First-principles data

HfZr2CoNi2Al3 in Amm2 / HISS / calculated energy gap 0.00 eV